First-principles data

ZnCo2S4 (Fd-3m) was studied in optB86b-vdW (remark: doubtful: it includes the strain energy of another functional's geometry), where its formation energy equals -0.68 eV/atom.

Within rev-vdW-DF2, ZnSnO2 (Pm, no. 6) is found to have a volume of 15.3 Å³/atom.

Cd2ZnSeTe2 (P3m1, no. 156) ((0001)-plane biaxial strain: +1.5%, cell clamped out of plane) was studied in DFT (PBE), where its hole mass (harmonic mean over directions) equals 0.143 m_e, its energy relative to the unstrained cell equals 4.089 meV/atom and its mean in-plane stress, positive in tension equals 1.338 GPa.

Within DFT (PBEsol), kieserite-type H2FeSO5 (remark: not the ground state) is found to have a magnetic moment of 0.44 μB/atom.

Ba4HfV3O12 (Cmmm, no. 65) was studied in PBE+U, where its theoretical gap between filled and empty bands at the mesh's k-points, which can be wider than the band gap (0 if under 0.1 eV) equals 0.13 eV.

CaCdBr4 (C2/m, no. 12) was studied in PET-OMat-S+D3(BJ) (machine-learned potential) (remark: without LO-TO splitting), where its highest zone-center phonon equals 220 cm-1.

Within LAK, W3C (Pnma) (-1.6% biaxial strain in the (010) plane) is found to have a density of states within about 0.4 eV of the Fermi level of 0.374 states/eV per atom.

Within DFT (PBE), SrCo9Pb2 (P4/mbm, no. 127) is found to have a volume of 14.8 Å³/atom.

Within DFT (PBEsol), In3AlGa2P6 (P31m, no. 157) (biaxially strained by -1% in the (0001) plane) is found to have a strain normal to the (0001) plane of 0.497 %.

CuCd3Zn4O8 (Cm, no. 8) was studied in DFT (PBEsol), where its density of states within about 0.4 eV of the Fermi level equals 0.221 states/eV per atom, its spin polarisation near the Fermi level equals -68.98 % and its largest spin moment on one atom equals 0.556 μB.

Within rev-vdW-DF2, ordered Sn0.5Si0.5O2 (Cmmm, no. 65) (strained +6.75% in shear between [001] and [010]) is found to have an electron effective mass of 0.24 m_e.

A free-standing 2D crystal of ordered SnS1.25Se0.75 (uniaxially strained in-plane by +0.5%, normal to a shortest lattice vector) was studied in PW91 (remark: doubtful), where its ionization potential equals 6.19 eV.

When unstrained BeO (alpha, P63mc) is measured, the electronic permittivity is 3 (300 K, approximate). Within DFT (PBEsol), wurtzite beryllium monoxide (+1.5% axial strain in the [0001] direction) is found to have a lowest optical phonon at the zone centre (negative if imaginary) of 319.5 cm⁻¹ and a mean electronic relative permittivity of 3.129.

Within PBE+D3(BJ), SnSSe (P6_3mc, no. 186) (lattice fixed to that of MoSSe) is found to have a mean distance to the nearest neighbour of 2.637 Å and a mean distance from the Sn site to its 6 nearest neighbours of 2.684 Å.

SnPtS4 (P-3m1, no. 164) ((0001)-plane biaxial strain: +2.25%, cell clamped out of plane) was studied in rVV10, where its electron effective mass equals 0.41 m_e.

ZrGe3O8 (P2/m, no. 10) was studied in MACE-MPA-0 (machine-learned potential), where its volume equals 10.6 Å³/atom.

manganous sulfide (MnS) (P6_3/mmc, no. 194) (P = 9 GPa) was studied in DFT (PBE), where its magnetic moment equals 0.00 μB/atom.

Within HSE06@PBE, CaMg2Sb2 (P-3m1, no. 164) is found to have a theoretical band gap of 1.33 eV.

rutile VO2 (P42/mnm) (-3.6% uniaxial strain along [001], other dimensions held) was studied in DFT (PBE), where its mean distance to the nearest neighbour equals 1.901 Å, its shortest distance from O to its first shell of neighbours equals 1.901 Å and its longest distance from O to its first shell of neighbours equals 1.927 Å.

Ti3C2 (R3m, no. 160) (biaxially strained by +1% in the (0001) plane) was studied in DFT (PBE), where its strain normal to the (0001) plane equals -0.508 %.

Within GFN1-xTB (tight binding), Al3PAs2 (P3m1, no. 156) is found to have a shear modulus (Hill average) of 31.05 GPa, a Young's modulus (Hill average) of 80.88 GPa, an elastic constant C11 of 117.8 GPa, an elastic constant C12 of 47.85 GPa, an elastic constant C13 of 39.34 GPa and an elastic constant C33 of 126.0 GPa.

Within DFT (PBE), NaCoZr2Cl11 (C2/m, no. 12) is found to have a magnetic moment of 0.20 μB/atom.

Zr3Si3N8 (R3) was studied in RPBE, where its theoretical smallest direct gap equals 2.485 eV.

Within DFT (PBEsol), PbRuO3 (Pm-3m, no. 221) (P = 2.5 GPa) is found to have a density of states at the Fermi level of 0.615 states/eV per atom, a spin polarisation near the Fermi level of -1.83 % and a largest spin moment on one atom of 0.603 μB.